* NaSnP (P63mc), scheme: MBD-FI, parts: layers: HSE06+TS (on r²SCAN+rVV10's structures) (remark: unreliable with an alkali metal) interlayer binding energy at the HSE06+TS level 100.8 meV/Å^2
* V$_{2}$W$_{3}$O$_{14}$ (P1, #1), scheme: MBD-FI, parts: layers: HSE06+TS (on r²SCAN+D4's structures) interlayer binding energy at the HSE06+TS level 34.0 meV/Å^2
* LiHCO3 (P-1), scheme: MBD-FI, parts: layers: HSE06+TS (on r²SCAN+rVV10's structures) (remark: unreliable with an alkali metal) interlayer binding energy at the HSE06+TS level 79.2 meV/Å^2
* Al$_2$BiO$_3$F$_3$ (No. 185), scheme: MBD-FI, parts: layers: HSE06+TS (on r²SCAN+D4's structures) interlayer binding energy at the HSE06+TS level 64.4 meV/Å^2
* LiSn$_{2}$O$_{3}$(OH)$_{3}$ (Cm, #8), scheme: MBD-FI, parts: layers: HSE06+TS (on r²SCAN+rVV10's structures) (remark: unreliable with an alkali metal) interlayer binding energy at the HSE06+TS level 92.7 meV/Å^2
* TaSeBr (C2/m, #12), scheme: MBD-FI, parts: layers: HSE06+TS interlayer binding energy at the HSE06+TS level 23.5 meV/Å^2
* Co$_{3}$Si$_{4}$O$_{10}$Cl$_{2}$ (C2/m, #12), scheme: MBD-FI, parts: layers: HSE06+TS (on r²SCAN+U+rVV10's structures, with its gain from restacking) interlayer binding energy at the HSE06+TS level 23.4 meV/Å^2
* MoTeSe (P321, #150), scheme: MBD-FI, parts: layers: HSE06+TS interlayer binding energy at the HSE06+TS level 27.6 meV/Å^2
* Co$_{4}$(HPO$_{2}$Cl)(H$_{2}$PO$_{2}$)$_{3}$Cl$_{4}$·4H$_{2}$O (P1, #1), scheme: MBD-FI, parts: layers: HSE06+TS (on r²SCAN+U+rVV10's structures) interlayer binding energy at the HSE06+TS level 10.4 meV/Å^2
* Nb$_{3}$Si$_{2}$Se$_{4}$S$_{2}$F$_{6}$ (P3, #143), scheme: MBD-FI, parts: layers: HSE06+TS interlayer binding energy at the HSE06+TS level 12.9 meV/Å^2
* CoHPO$_{3}$·H$_{2}$O (Ama2, #40), scheme: MBD-FI, parts: layers: HSE06+TS (on r²SCAN+U+rVV10's structures) interlayer binding energy at the HSE06+TS level 17.6 meV/Å^2
* 2H-NbSe$_{2}$, scheme: MBD-FI, parts: layers: HSE06+TS (on r²SCAN+rVV10's structures) interlayer binding energy at the HSE06+TS level 32.4 meV/Å^2
* Li$_{2}$VO$_{3}$(OH) (P2$_{1}$, #4), scheme: MBD-FI, parts: layers: HSE06+TS (on r²SCAN+rVV10's structures) (remark: unreliable with an alkali metal) interlayer binding energy at the HSE06+TS level 92.1 meV/Å^2
* TeSe2 (P-3m1), scheme: MBD, parts: layers: HSE06+TS (on r²SCAN+rVV10's structures) interlayer binding energy at the HSE06+TS level 16.5 meV/Å^2
* CoMoTeO$_{6}$ (P2$_{1}$2$_{1}$2, #18), scheme: MBD-FI, parts: layers: HSE06+TS (on r²SCAN+U+rVV10's structures) interlayer binding energy at the HSE06+TS level 32.9 meV/Å^2
* As2Te3 (P-31c), scheme: MBD-FI, parts: layers: HSE06+TS (on r²SCAN+rVV10's structures) interlayer binding energy at the HSE06+TS level 14.8 meV/Å^2
* rhombohedral Sb2Te3 (R-3m), scheme: MBD-FI, parts: layers: HSE06+TS (on r²SCAN+rVV10's structures) interlayer binding energy at the HSE06+TS level 17.0 meV/Å^2
* Te$_{2}$SO$_{7}$ (Pmn2$_{1}$, #31), scheme: MBD, parts: layers: HSE06+TS (on r²SCAN+D4's structures) interlayer binding energy at the HSE06+TS level 40.3 meV/Å^2
* SbO$_{2}$(OH) (P$\bar{1}$, #2), scheme: MBD-FI, parts: layers: HSE06+TS (on r²SCAN+D4's structures) interlayer binding energy at the HSE06+TS level 35.1 meV/Å^2
* CdSnO$_{2}$(OH)$_{2}$ (C2/m, #12), scheme: MBD-FI, parts: layers: HSE06+TS (on r²SCAN+rVV10's structures) interlayer binding energy at the HSE06+TS level 70.2 meV/Å^2
* CuAl$_{2}$O$_{3}$(OH) (P2$_{1}$/m, #11), scheme: MBD-FI, parts: layers: HSE06+TS (on r²SCAN+D4's structures) interlayer binding energy at the HSE06+TS level 144.6 meV/Å^2
* V2Mo2O11 (R-3m), scheme: MBD-FI, parts: layers: HSE06+TS (on r²SCAN+rVV10's structures) interlayer binding energy at the HSE06+TS level 46.1 meV/Å^2
* RbCu(OH)$_{4}$ (C2/m, #12), scheme: MBD-FI, parts: layers: HSE06+TS (on r²SCAN+rVV10's structures) (remark: unreliable with an alkali metal) interlayer binding energy at the HSE06+TS level 67.2 meV/Å^2
* CaBiO$_{2}$Cl (I4mm, #107), scheme: MBD-FI, parts: layers: HSE06+TS (on r²SCAN+rVV10's structures) interlayer binding energy at the HSE06+TS level 59.4 meV/Å^2
* Zr$_{5}$Te$_{6}$ (P6$_{3}$/mmc, #194), scheme: MBD-FI, parts: layers: HSE06+TS (on r²SCAN+rVV10's structures) interlayer binding energy at the HSE06+TS level 45.2 meV/Å^2
* Sn$_{2}$O$_{3}$ (R$\bar{3}$, #148), scheme: MBD-FI, parts: layers: HSE06+TS (on r²SCAN+rVV10's structures) interlayer binding energy at the HSE06+TS level 18.1 meV/Å^2
* Mg2In2Se5 (Pm), scheme: MBD-FI, parts: layers: HSE06+TS (on r²SCAN+rVV10's structures) interlayer binding energy at the HSE06+TS level 30.7 meV/Å^2
* HfTe (P4/nmm, #129), scheme: MBD-FI, parts: layers: HSE06+TS (on r²SCAN+rVV10's structures) interlayer binding energy at the HSE06+TS level 57.6 meV/Å^2
* WSi$_{2}$N$_{4}$ (R3m, #160), scheme: MBD-FI, parts: layers: HSE06+TS (on r²SCAN+rVV10's structures) interlayer binding energy at the HSE06+TS level 49.4 meV/Å^2